DFT results

Compound & Space group & Case & Method & Remark & Result \\
\hline
C-type Dy2O3 & - & hafnium substituting for dysprosium (HfDy), Wyckoff 8a site with 6 O neighbours, mean distance 2.28 Å, under the most favourable growth conditions, Δμ_Hf = -0.04 eV and Δμ_Dy = -0.77 eV relative to the elemental phases & r²SCAN with HSE06 band edges & a lower state may be missing; the guest's 4f shell is frozen; not checked against measurements & midgap formation energy -1.54 eV \\
gallium aluminum phosphide Ga3AlP4 & P-43m, cubic & manganese substituting for aluminum (MnAl), chemically ordered alloy, elemental reservoirs (Δμi = 0 for all species) & r²SCAN with HSE06 band edges & not checked against measurements & midgap formation energy 0.98 eV; ground-state defect charge for EF − EV = Eg/2 -1 e \\
zinc-blende ZnTe & - & beryllium substituting for zinc (BeZn), using elemental reference phases for the atomic chemical potentials & r²SCAN+rVV10 with HSE06 band edges & not checked against measurements & midgap formation energy 0.26 eV; ground-state defect charge for EF − EV = Eg/2 0.00 e \\
lead zirconium titanium oxide Pb2ZrTiO6 & R3m, rhombohedral & manganese substituting for zirconium (MnZr), using elemental reference phases for the atomic chemical potentials & r²SCAN with HSE06 band edges & not checked against measurements & midgap formation energy 4.96 eV; ground-state defect charge for EF − EV = Eg/2 0.00 e \\
zinc-blende BN & - & gold substituting for boron (AuB), using elemental reference phases for the atomic chemical potentials & rev-vdW-DF2 with HSE06 band edges & not converged with the cell's size; not checked against measurements & midgap formation energy 14.47 eV; ground-state defect charge for EF − EV = Eg/2 -1 e \\
indium aluminum arsenide In3AlAs4 & P-43m, cubic & beryllium substituting for indium (BeIn), chemically ordered alloy, elemental reservoirs (Δμi = 0 for all species) & rev-vdW-DF2 with HSE06 band edges & not checked against measurements & midgap formation energy 0.21 eV; ground-state defect charge for EF − EV = Eg/2 -1 e \\
magnesium zinc selenide MgZn7Se8 & F-43m, cubic & interstitial nitrogen atom (N(i)), chemically ordered alloy, elemental reservoirs (Δμi = 0 for all species) & r²SCAN with HSE06 band edges & a lower state may be missing; not checked against measurements & midgap formation energy 3.40 eV; ground-state defect charge for EF − EV = Eg/2 0.00 e \\
inverse spinel Zn2SnO4 & P4122, tetragonal & interstitial silver atom (Ag(i)), using elemental reference phases for the atomic chemical potentials & r²SCAN with HSE06 band edges & a lower state may be missing; not checked against measurements & midgap formation energy 2.46 eV; ground-state defect charge for EF − EV = Eg/2 1 e \\
rhombohedral Bi2Se3 & - & oxygen substituting for selenium (OSe), 6c Wyckoff site, 3 Bi neighbors at an average of 2.85 Å, chemical potentials referenced to the elemental phases (Δμi = 0) & r²SCAN+rVV10 with HSE06 band edges & a lower state may be missing; not checked against measurements & midgap formation energy -0.64 eV; ground-state defect charge for EF − EV = Eg/2 0.00 e \\
trigonal LiNbO3 & - & platinum substituting for niobium (PtNb), using elemental reference phases for the atomic chemical potentials & r²SCAN with HSE06 band edges & not checked against measurements & midgap formation energy 9.05 eV; ground-state defect charge for EF − EV = Eg/2 -1 e \\
Ge4SeS3 & P-1, triclinic & antimony substituting for germanium (SbGe), ordered alloy, Wyckoff site 2i with 3 S neighbors at an average distance of 2.44 Å, chemical potentials of the pure elements & HSE06 hybrid DFT & not checked against measurements & midgap formation energy 0.62 eV; ground-state defect charge for EF − EV = Eg/2 1 e; defect formation energy ΔHD,q (q = +1, EF = EV) -0.20 eV; defect formation energy ΔHD,q (q = -1, EF = EV) 2.23 eV \\
As2Se3 & C2/m & Rh on As's site, on the 4i site with 6 Se neighbours at a mean 2.68 Å, with the pure elements as reservoirs & rev-vdW-DF2 with HSE06 band edges & not checked against measurements & midgap formation energy -0.70 eV; ground-state defect charge for EF − EV = Eg/2 0.00 e \\